crystal	functional	remark	adatom adsorption energy, E_ads = E(slab+atom) − E(slab) − E(atom) [eV]
lone W adatom on the Sn-alloyed Al(111) surface, with Sn in 25% of top-layer sites	r2SCAN+rVV10	this method missed its lab check on metal adatoms; the adatom is metastable, as it's lower once it enters or rearranges the surface; the adatom is partly embedded, or the surface buckles under it; the added element's arrangement is assumed	-5.683